Calculated properties

CaPt2In7 (space group I4/mmm) was studied in DFT-r2SCAN, where its magnetic moment equals 0.0 μ_B/atom.
Within r2SCAN+rVV10, LiInSn2Sb4 (space group I-42m) is found to have a magnetic moment of 0.0 μ_B/atom.
Within DFT-PBEsol, CsLi2TlSiO4 (space group Ima2) is found to have a magnetic moment of 0.0 μ_B/atom.
Within r2SCAN+rVV10, PdSiSe (space group P2_13) is found to have a magnetic moment of 0.0 μ_B/atom.
Zr3Co4Si4 (space group I4/mmm) was studied in DFT-r2SCAN, where its magnetic moment equals 0.0 μ_B/atom.
Within r2SCAN+U+rVV10, γ-copper divanadate (remark: the magnetic order is undecided) is found to have a magnetic moment of 0.0 μ_B/atom.
Within DFT-r2SCAN, LuZnGaO4 (space group P2/m) is found to have a magnetic moment of 0.0 μ_B/atom.
CuIrO4 (space group Cmmm) was studied in DFT-r2SCAN, where its magnetic moment equals 0.0 μ_B/atom.
BeAl2SnAs4 (space group I-4) was studied in r2SCAN+rVV10, where its magnetic moment equals 0.0 μ_B/atom.
Within DFT-r2SCAN, BaSc2IrGe (space group P4/nmm) (remark: the magnetic order is undecided) is found to have a magnetic moment of 0.1 μ_B/atom.
Within DFT-r2SCAN, Sc2Ru3Ga (space group Cmmm) is found to have a magnetic moment of 0.0 μ_B/atom.
Within DFT-HSE06, RbAgRh2S4 (space group P-3m1) is found to have a magnetic moment of 0.0 μ_B/atom.
Within DFT-r2SCAN, Cs2WSiN4 (space group F-43m) is found to have a magnetic moment of 0.0 μ_B/atom.
Nb2Se (space group P4/nmm) was studied in r2SCAN+rVV10, where its magnetic moment equals 0.0 μ_B/atom.
Hf6N7 (space group P-3m1) was studied in DFT-r2SCAN, where its magnetic moment equals 0.0 μ_B/atom.
Within DFT-r2SCAN, NaNb9W4Se2 (space group P4/mmm) is found to have a magnetic moment of 0.0 μ_B/atom.
RbSc4S6 (space group P21/m) was studied in DFT-r2SCAN, where its magnetic moment equals 0.0 μ_B/atom.
Within DFT-r2SCAN, NbPd3 (space group Pmmn) is found to have a magnetic moment of 0.0 μ_B/atom.
KSc24Te27 (space group C2/m) was studied in r2SCAN+rVV10, where its magnetic moment equals 0.0 μ_B/atom.
Within DFT-r2SCAN, YHfSb (space group P4/nmm) is found to have a magnetic moment of 0.0 μ_B/atom.
Within DFT-r2SCAN, Sr2MgSi2 (space group P4/mbm) (remark: the magnetic order is undecided) is found to have a magnetic moment of 0.1 μ_B/atom.
Within HSEsol, AgPb2Nb3O10 (space group Imm2) is found to have a magnetic moment of 0.0 μ_B/atom.
Within DFT-r2SCAN, LiNiBi (space group P-62m) is found to have a magnetic moment of 0.0 μ_B/atom.
Within revTPSS, TiTaC2 (space group I4_1/amd) is found to have a magnetic moment of 0.0 μ_B/atom.
Within r2SCAN+U, Sr2Ca3V3O13 (space group P-3) is found to have a magnetic moment of 0.0 μ_B/atom.
Within DFT-r2SCAN, ScHf2IrGeAs (space group Pmmn) is found to have a magnetic moment of 0.0 μ_B/atom.
Within DFT-r2SCAN, AgSc15O16(SeO3)8 (space group P1) is found to have a magnetic moment of 0.0 μ_B/atom.
Within r2SCAN+rVV10, K3AsO3 (space group P213) is found to have a magnetic moment of 0.0 μ_B/atom.
Within DFT (LDA), Ni2SiP3 (space group R-3) is found to have a magnetic moment of 0.0 μ_B/atom.
Within DFT-r2SCAN, Nb2FeAl3 (space group Cmcm) is found to have a magnetic moment of 0.4 μ_B/atom.
Within DFT-PBEsol, RhIr4 (space group I4/m) is found to have a magnetic moment of 0.0 μ_B/atom.
Within r2SCAN+rVV10, Ge3Te2Se (space group P-3m1) is found to have a magnetic moment of 0.0 μ_B/atom.